compound; system; theory; remark; ¹⁷O NMR quadrupolar coupling parameter C_Q [MHz]
a-InGaO (In:Ga = 3:1); "O atom (bonded to 2 In and 1 Ga; to 3 In and 1 Ga without the defect; 2.84 Å from the defect) at interstitial H (charge +1; as a hydroxyl; nearest metals In at 2.7 Å, In at 2.8 Å, In at 2.8 Å, In at 3.0 Å and In at 3.0 Å)"; HSE06 on r²SCAN geometries; "such values missed their lab check; a learned potential made the glass; includes a lasting rearrangement of the glass"; 5.19
a-InGaZnO4 cooled at a rate of 3 × 10¹² K/s; "O atom (bonded to 2 In, 1 Ga and 1 Zn; 3.08 Å from the defect) at an O vacancy holding two H (charge 0; as two H on metals; the missing O was bonded to 1 In, 1 Ga and 2 Zn; nearest metals Ga at 1.9 Å, Zn at 2.2 Å, In at 2.4 Å, Zn at 2.5 Å and Ga at 3.5 Å)"; HSE06 on r²SCAN geometries; "such values missed their lab check; a learned potential made the glass"; -2.51
amorphous indium gallium zinc oxide with an atomic ratio of In:Ga:Zn = 2:2:1; "O atom (bonded to 3 In and 1 Ga; 2.94 Å from the defect) at interstitial H (charge -1; as H on metal; nearest metals Ga at 1.6 Å, In at 1.9 Å, Ga at 2.7 Å, Zn at 3.1 Å and Ga at 3.2 Å)"; LAK on r²SCAN geometries; "such values missed their lab check; a learned potential made the glass; usually not the lowest form at this charge; the sign means little, as η is near 1"; 2.84
amorphous Ga2O3 (a-Ga2O3); "O atom (bonded to 3 Ga; 3.36 Å from the defect) at an O vacancy holding one H (charge +1; as H on metal; the missing O was bonded to 3 Ga; nearest metals Ga at 1.7 Å, Ga at 2.0 Å, Ga at 2.0 Å, Ga at 2.9 Å and Ga at 3.1 Å)"; HSE06 on r²SCAN geometries; "such values missed their lab check; a learned potential made the glass"; 5.87